DFT results

Compound & Symmetry & Method & Magnetic moment [Bohr magnetons per atom] \\
\hline
TlAg$_2$AlTe$_4$ & I$\bar{4}$, no. 82 & r2SCAN+rVV10 & 0.0 \\